First-principles data

We ran PET-MAD-S 1.6 (machine-learned potential) on Cu2 S2 Se1 Sn1 (space group Imm2) and found that its bulk modulus K is 67 GPa.